{"formula": "wurtzite magnesium telluride", "xc": "r2SCAN", "modulus of rigidity (Hill average) [GPa]": 13.45, "VRH-averaged elastic modulus E [GPa]": 36.08, "energy difference ΔE with respect to the zincblende phase [meV atom⁻¹]": -0.83, "Hill-averaged Poisson ratio": 0.341, "aggregate compressional wave velocity V_P [km/s]": 3.864}
{"formula": "LiAgAl2Se3Te", "sg": "P1", "xc": "MN15-L", "calculated energy gap [eV]": 2.50}
{"formula": "Nb3VC2Si2", "sg": "Pm", "xc": "SevenNet-l3i5 (machine-learned potential)", "heat of formation [eV per atom]": -0.55}
{"formula": "CrPt", "sg": "P4/mmm", "xc": "WC", "remark": "not the ground state; doubtful", "net spin moment [μB/atom]": 0.43}
{"formula": "ordered Hf0.5Zr0.5GeO4", "sg": "I-4m2", "case": "(100) plane strained biaxially by +3%, remaining dimensions unchanged", "xc": "ωB97X", "calculated minimum direct energy gap [eV]": 10.94}
{"formula": "Pt2Te", "sg": "P63/mmc", "case": "uniaxially strained by +4.5% along [1-100], zero transverse strain", "xc": "CHGNet 0.3.0 (machine-learned potential)", "lowest zone-centre optic mode frequency (negative when imaginary) [cm^-1]": 20.53}
{"formula": "CuAsN2", "sg": "I-42d", "xc": "PBEsol", "cell volume per atom [Å3/atom]": 11.1}
{"formula": "CaLi2In", "sg": "Fm-3m", "xc": "RPA@r²SCAN", "heat of formation [eV per atom]": -0.27}
{"formula": "HfTaNb2Ge2", "sg": "I4mm", "xc": "r2SCAN", "cell volume per atom [Å3/atom]": 17.7}
{"formula": "Zn7Se4S2Te", "sg": "Cm", "xc": "r2SCAN", "cell volume per atom [Å3/atom]": 22.5}
{"formula": "ordered Ta0.5Nb0.5GeSi", "sg": "C2/m", "xc": "r2SCAN", "heat of formation [eV per atom]": -0.28}
{"formula": "ZrTaSi2", "sg": "Pmc21", "xc": "HSE06", "density of states within about 0.4 eV of the Fermi energy [states/eV per atom]": 0.370, "ω_max(Γ) of the simulation cell [cm^-1]": 439.6}
{"formula": "B4P2BiSb", "sg": "P-4m2", "xc": "PBEsol", "remark": "doubtful: the gap is so narrow that the bands may be crossed or inverted", "calculated minimum direct energy gap [eV]": 0.252}
{"formula": "Ag2RhO2F", "sg": "P-3m1", "xc": "r2SCAN", "electron band mass [m_e]": 1.48}
{"formula": "Ti3Ta2NbMo3Al3", "sg": "Cmm2", "xc": "optB88-vdW", "remark": "doubtful: it includes the strain energy of another functional's geometry", "heat of formation [eV per atom]": -0.28}
{"formula": "ZrTa2C3", "sg": "Immm", "xc": "r2SCAN", "ρ [g/cm³]": 11.60, "mean distance to the closest neighbouring atom [angstrom]": 2.244, "a-axis lattice constant [angstrom]": 3.204, "unit-cell edge length b [angstrom]": 4.543, "unit cell dimension c [angstrom]": 9.620, "avg. NN distance at the Zr site (6 neighbors) [angstrom]": 2.296}